Simulation summary

1. ZrTa2C3 (P-3m1), +2.4% uniaxial strain along [0001], other dimensions held: PET-OMAD-S (machine-learned potential) (remark: without LO-TO splitting) highest zone-center phonon 648 cm⁻¹
2. hexagonal Na3Bi (P63/mmc): DFT-PBEsol (remark: without LO-TO splitting) highest zone-center phonon 185 cm⁻¹